Computed values

Zn diffusion in fcc Cu (bulk) / DFT-r2SCAN (remark: this method missed its lab check) / energy of the substitutional Zn above the most stable state of Zn there 0.00 eV / energy of the pair of substitutional Zn and a vacancy on Cu sites above the most stable state of Zn there 1.09 eV